Calculated properties

trigonal In2GaAlN4 [No. 156], ordered P3m1 structure with 40% unlike-atom pairs | HSE06@PBE | calculated band gap: 1.69 eV